Simulation summary

| Formula | Symmetry | Functional | Minimum optical phonon frequency ω_min at the Γ point (imaginary modes negative) [cm⁻¹] |
|---|---|---|---|
| tetragonal AsBIn2P2 | I-4m2 | LDA | 45.84 |